Computed values

1. Ba3Te2O9 [P6_3/mmc], N-for-O substitution (NO): r2SCAN, against HSE06's band edges donor level below the CBM 3.71 eV, trap depth of the deepest defect level, relative to the nearest band edge 2.20 eV, energy of the defect's acceptor level (E_VBM = 0) 2.29 eV, classical capture barrier 0.34 eV, peak position of the acceptor luminescence band 1.22 eV
2. SiB3 (silicon triboride) [Imma], Co interstitial (Co_i): r2SCAN, against HSE06's band edges donor level below the CBM 0.82 eV, energy of the defect's acceptor level (E_VBM = 0) 1.84 eV, trap depth of the deepest defect level, relative to the nearest band edge 0.82 eV
3. CaSrGe [Pnma], Li interstitial (Li_i): a hydrogen-like model (on r2SCAN+rVV10's band mass) (remark: a hydrogen-like estimate) donor level below the CBM 0.01 eV, trap depth of the deepest defect level, relative to the nearest band edge 0.01 eV
4. Sn2Ca6O [Fm-3m], Li interstitial (Li_i): a hydrogen-like model (on r2SCAN's band mass) (remark: a hydrogen-like estimate) donor level below the CBM 0.00 eV, trap depth of the deepest defect level, relative to the nearest band edge 0.00 eV
5. CdCuAgGeSe4 [I-4], Li interstitial (Li_i): a hydrogen-like model (on r2SCAN's band mass) (remark: a hydrogen-like estimate) donor level below the CBM 0.01 eV, trap depth of the deepest defect level, relative to the nearest band edge 0.01 eV
6. keatite (silica) [P4_32_12], N-for-O substitution (NO): r2SCAN, against HSE06's band edges donor level below the CBM 6.17 eV, trap depth of the deepest defect level, relative to the nearest band edge 3.66 eV, energy of the defect's acceptor level (E_VBM = 0) 3.66 eV, classical capture barrier 0.92 eV, peak position of the acceptor luminescence band 2.37 eV
7. Mg3BN3 (magnesium boron nitride) [P4/mmm], Si-for-N substitution (SiN): r2SCAN, against HSE06's band edges donor level below the CBM 0.07 eV, trap depth of the deepest defect level, relative to the nearest band edge 0.07 eV
8. bixbyite indium oxide, Ca-for-In substitution (CaIn): r2SCAN, against HSE06's band edges donor level below the CBM 1.72 eV, energy of the defect's acceptor level (E_VBM = 0) 0.88 eV, trap depth of the deepest defect level, relative to the nearest band edge 0.88 eV, defect PL peak position 0.76 eV, classical capture barrier 0.15 eV